DFT results

- vacancy-ordered double perovskite Cs2PdBr6 in Fm-3m: rev-vdW-DF2 E_f -1.07 eV atom⁻¹
- PtIrBaAs₂ in I4̄m2, tetragonal: r2SCAN E_f -0.70 eV atom⁻¹